Calculated properties

[r2SCAN meta-GGA] Rb2TiBr4Cl2 (I4/mmm): mean electronic relative permittivity = 3.493, long-wavelength refractive index (mean over directions) = 1.869
[HSE06 hybrid DFT] monoclinic CaAlInO₄ (P2₁/m): bulk modulus = 125 GPa
[r²SCAN+rVV10] Al2IClBr4 (P1): calculated band gap = 3.62 eV
[HISS] rhombohedral Ge₃C (R3̄m), ε_biax = +0.8% in the (0001) plane: density of states within about 0.2 eV of the Fermi level = 0.046 states/eV per atom, energy relative to the unstrained cell = 1.691 meV/atom, mean in-plane stress, positive in tension = 1.986 GPa
[HSE06 hybrid DFT] orthorhombic Sr₃PdAs₄ (Immm) (remark: without LO-TO splitting): top optical phonon = 248 cm⁻¹
[r2SCAN meta-GGA] rhombohedral CdZn₄S₃Te₂ (R3m), ε_biax = +1.5% in the (112̄0) plane: volume = 24.7 Å³ per atom
[r2SCAN meta-GGA] rhombohedral Zn₂SnSiO₆ (R3): hole mass (harmonic mean over directions) = 2.430 m_e
[r2SCAN meta-GGA] CaMg3Te4 (Pm-3m): volume = 28.1 Å³ per atom
[r2SCAN meta-GGA] anti-rutile dititanium nitride: resistivity times mean free path, ρλ (along c) = 7.397 10⁻¹⁶ Ω m²
[r²SCAN+rVV10] triclinic PdO₂F₂ (P1̄): lowest optical phonon at the zone centre (negative if imaginary) = 135.5 cm⁻¹
[r2SCAN meta-GGA] Cs2SeI4 (I4/mmm), +2.4% biaxial strain in the (001) plane: strain normal to the (001) plane = -1.969 %
[r2SCAN meta-GGA] tetragonal Sc₂TiGa (P4/mmm), in the Sc₂HfGa lattice: mean distance to the nearest neighbour = 3.004 Å, mean distance from the Ti site to its 12 nearest neighbours = 3.159 Å
[HSE06 hybrid DFT] cubic TiRuRhGe (F4̄3m), in the MnRuRhGe lattice: calculated band gap = 0.00 eV
[DFT-LDA] tetragonal CoGa₂Se₄ (I4̄2m), ε_biax = -0.75% in the (001) plane: largest spin moment on one atom = 2.026 μB
[DFT (PBEsol)] half-Heusler TiPtGe, ε_biax = +3% in the (110) plane: volume = 17.8 Å³ per atom
[HSE06 hybrid DFT] triclinic Tl₂In₂BrCl₅ (P1) (remark: doubtful: it includes the strain energy of another functional's geometry): energy of mixing from TlInCl3 and TlInBr3 in the R3 structure = -0.830 meV/atom
[HSE06 hybrid DFT] rhombohedral AuCoO₂ (R3̄m): calculated band gap = 1.40 eV
[HSE06 hybrid DFT] tetragonal InHf₂Ti (P4/mmm): calculated band gap = 0.00 eV
[HSE06 hybrid DFT] InSbV2O8 (P2), on the lattice of BiSbV2O8: calculated smallest direct gap = 3.760 eV
[DFT (PBEsol)] tetragonal AgZn₂GaO₄ (I4̄2m): bulk modulus = 134 GPa
[HSE06 hybrid DFT] monoclinic MgCdZnO₃ (Cm) (remark: doubtful): hole mass (harmonic mean over directions) = 0.858 m_e
[PBE0-1/3] cubic Fr₂TlGaCl₆ (Fm3̄m): calculated smallest direct gap = 5.597 eV
[PET-OMat-S (machine-learned potential)] tetragonal LiAgAl₂Se₄ (I4̄2m): volume = 24.3 Å³ per atom
[r2SCAN meta-GGA] monoclinic Ba₂Ca₂Au₄As₃P (Cm), under 1 GPa pressure: longest distance from Ca to its first shell of neighbours = 3.257 Å, change in volume = -1.608 %
[PET-OMat-S (machine-learned potential)] V2Ni (Fmmm): volume = 12.4 Å³ per atom
[DFT (PBEsol)] orthorhombic YSc₂InN₄ (Pmmm): volume = 12.4 Å³ per atom
[PET-OMAD-S (machine-learned potential)] tetragonal NaLi₂SeCl (I4mm): lowest optical phonon at the zone centre (negative if imaginary) = 98.02 cm⁻¹
[DFT (PBEsol)] tetragonal Al₃P₂As (I4̄m2): lattice constant a = 3.920 Å, lattice constant c = 16.60 Å, density = 2.836 g/cm³, mean distance to the nearest neighbour = 2.389 Å
[DFT (PBEsol)] Ti3Cu (I4/mmm): energy of formation = 0.00 eV per atom
[DFT (PBEsol)] orthorhombic Cs₂RbKI₄ (Cmmm): calculated band gap = 3.74 eV
[DFT (PBEsol)] Hf2SnSb3 (P-4m2): volume = 23.2 Å³ per atom
[HSEsol] cubic Ba₃SrMg₄ (Im3̄m): density of states within about 0.4 eV of the Fermi level = 0.822 states/eV per atom, shear modulus (Hill average) = 13.08 GPa, Young's modulus (Hill average) = 31.52 GPa, highest zone-centre vibration of the computed cell = 160.3 cm⁻¹, energy of mixing from BaMg and SrMg in the Pmma structure = 6.055 meV/atom, Poisson's ratio (Hill average) = 0.205